Computed values

Compound; System; Method; Remark; Result
amorphous SiO2 surface bearing 4.1 Si-CH3 groups per square nanometer; etch step (*O)2Si(CH3)2 + H2O(g) → (*O)Si(CH3)2(OH) + *OH (H2O breaking the Si-O back bond), at the Si that starts bonded to O at 1.64, O at 1.65, C at 1.84 and C at 1.85 Å, whose 1.64 Å bond breaks, 1.45 nm² cell; transition-state theory on RPBE//r²SCAN+rVV10; "r2SCAN+rVV10 missed its lab check on barriers; a higher saddle may lie on the way; may include the release of crowding strain; one patch of a glass that a learned potential made; one site of one small amorphous model"; "log10 of the elementary-step rate per free surface site in s⁻¹ from the gas at p = 1 Torr and T = 25 °C -22.5; log10 of the elementary-step rate per free surface site in s⁻¹ from the gas at p = 1 Torr and T = 250 °C -11.9; log10 of the elementary-step rate per free surface site in s⁻¹ from the gas at p = 1 Torr and T = 600 °C -6.1"
H-covered Si(001)-2×1; "reaction AsH3(g) + H* → AsH2* + H2(g) (exchange with a surface group; the two bonds swap partners) at a surface Si atom, 2.36 nm² cell"; transition-state theory on rev-vdW-DF2//r²SCAN+rVV10; not checked against measurements; "common logarithm of the barrier-crossing frequency per free site, in s⁻¹, from the gas at 1 Torr and 400 °C -9.9; common logarithm of the barrier-crossing frequency per free site, in s⁻¹, from the gas at 1 Torr and 600 °C -6.9; common logarithm of the barrier-crossing frequency per free site, in s⁻¹, from the gas at 1 Torr and 800 °C -5.0; common logarithm of the barrier-crossing frequency per free site, in s⁻¹, from the gas at 1 Torr and 1000 °C -3.6"
Si0.5Ge0.5(100)-(2×1):Cl (one Cl per dimer atom); etch step (*Ge)(*Si)(*SiCl)GeCl + Cl2(g) → (*Si)(*SiCl)GeCl2 + *GeCl (Cl2 breaking the Ge-Ge back bond), at the Ge that starts bonded to Cl at 2.16, Si at 2.40, Si at 2.47 and Ge at 2.44 Å, whose 2.44 Å bond breaks, 1.22 nm² cell; transition-state theory on r²SCAN+rVV10; "this method missed its lab check on barriers; a lower path may exist; one random arrangement of the alloy"; "log10 of the elementary-step rate per free surface site in s⁻¹ from the gas at p = 1 Torr and T = 25 °C -15.5; log10 of the elementary-step rate per free surface site in s⁻¹ from the gas at p = 1 Torr and T = 250 °C -8.0; log10 of the elementary-step rate per free surface site in s⁻¹ from the gas at p = 1 Torr and T = 600 °C -3.9; log₁₀ of the surface reaction rate constant k (s⁻¹) from the adsorbed state at 25 °C -8.9; log₁₀ of the surface reaction rate constant k (s⁻¹) from the adsorbed state at 250 °C -0.3"